scalar-relativistic r2SCAN gives an isolated pair of neutral Ca and I atoms (lowest electronic state found, positive if the I end is positive) a dipole moment function μ(R) at R = 0.25 Å of 1.37 D, a dipole moment function μ(R) at R = 0.3 Å of 0.64 D, a dipole moment function μ(R) at R = 0.35 Å of 1.16 D, a dipole moment function μ(R) at R = 0.4 Å of 1.30 D, a dipole moment function μ(R) at R = 0.45 Å of -4.86 D and a dipole moment function μ(R) at R = 0.5 Å of -5.59 D.
ωB97X-D3(BJ) predicts that gaseous Ni(CH3)Cl has a net dipole moment of 3.09 D.
PBE0-D3(BJ) gives gaseous SiCl(CH3)3 a molecular dipole of 2.26 D, an E_HOMO of -8.34 eV, a calculated HOMO-LUMO gap of 8.03 eV, a zero-point energy of 295.1 kJ mol⁻¹ and a molar entropy in the standard state at 298 K of 362 J/(mol K).
ωB97M-V without VV10//ωB97X-D3(BJ) gives gaseous Ir(Me-amd)2 (name: bis(N,N'-dimethylacetamidinato)iridium) a net dipole moment of 0.08 D.
ωB97M-V without VV10//ωB97X-D3(BJ) predicts that gaseous Fe(C2H4)(CO)4 (name: tetracarbonyl(ethylene)iron) has a net dipole moment of 1.02 D.
ωB97M-V without VV10//ωB97X-D3(BJ) predicts that gaseous ZnHI (name: hydridoiodozinc) has a net dipole moment of 1.29 D.
PBE0-D3(BJ) predicts that gaseous [MoEt5]2 (remark: a ground state's spin is unsure) has a permanent electric dipole moment of 0.38 D, an E_HOMO of -5.39 eV, a calculated HOMO–LUMO gap of 4.18 eV, a ZPE of 1701.9 kJ mol⁻¹, a molar entropy under standard conditions of pressure, 298 K of 931 J/(mol K) and a harmonic ν̃ of the most intense IR band of 3026 cm^-1.
scalar-relativistic r2SCAN gives the Sc–Hf pair (neutral atoms, isolated) (lowest-energy state found, μ > 0 for Hf(δ+) polarity) a dipole moment function μ(R) at R = 0.7 Å of -0.11 D, a dipole moment function μ(R) at R = 0.8 Å of -1.18 D, a dipole moment function μ(R) at R = 0.9 Å of -0.34 D, a dipole moment function μ(R) at R = 1 Å of -0.10 D, a dipole moment function μ(R) at R = 1.1 Å of -0.10 D and a dipole moment function μ(R) at R = 1.2 Å of -0.15 D.
scalar-relativistic r2SCAN gives an isolated pair of neutral La and Ir atoms (lowest electronic state found, positive if the Ir end is positive) a dipole moment function μ(R) at R = 0.4 Å of -4.02 D, a dipole moment function μ(R) at R = 0.45 Å of -3.60 D, a dipole moment function μ(R) at R = 0.5 Å of -1.68 D, a dipole moment function μ(R) at R = 0.6 Å of -4.14 D, a dipole moment function μ(R) at R = 0.7 Å of -3.43 D and a dipole moment function μ(R) at R = 0.8 Å of -0.14 D.
ωB97M-V without VV10//ωB97X-D3(BJ) gives gaseous SnF2(NH2) (name: amidodifluorotin) a net dipole moment of 4.60 D.
ωB97M-V without VV10//ωB97X-D3(BJ) gives gaseous Ni(vtms)(CO)2 (name: dicarbonyl(vinyltrimethylsilane)nickel) a net dipole moment of 0.88 D.
ωB97X-D3(BJ) gives gaseous CoH(SiHCl2)(CO)2(NO) (remark: spin-contaminated) a net dipole moment of 2.42 D.
ωB97X-D3(BJ) gives gaseous MoH2(NHSi(NH2)3)Cp a net dipole moment of 3.68 D.
PBE0-D3(BJ) gives gaseous SnMeCl3 a permanent electric dipole moment of 3.33 D, an E_HOMO of -9.09 eV, a calculated HOMO–LUMO gap of 7.03 eV, a ZPE of 104.6 kJ mol⁻¹, a molar entropy under standard conditions of pressure, 298 K of 386 J/(mol K) and a harmonic ν̃ of the most intense IR band of 384 cm^-1.
scalar-relativistic r2SCAN predicts that the Ar–Cs pair (neutral atoms, isolated) (lowest-energy state found, μ > 0 for Cs(δ+) polarity) has a dipole moment function μ(R) at R = 3.25 Å of -1.54 D, a dipole moment function μ(R) at R = 3.5 Å of -1.48 D and a dipole moment function μ(R) at R = 3.75 Å of -1.32 D.
scalar-relativistic r2SCAN gives an isolated pair of neutral S and Zn atoms (lowest electronic state found, positive if the Zn end is positive) a dipole moment function μ(R) at R = 0.5 Å of -0.27 D, a dipole moment function μ(R) at R = 0.6 Å of -0.76 D, a dipole moment function μ(R) at R = 0.7 Å of -0.42 D, a dipole moment function μ(R) at R = 0.8 Å of 0.15 D, a dipole moment function μ(R) at R = 0.9 Å of 0.66 D and a dipole moment function μ(R) at R = 1 Å of 1.13 D.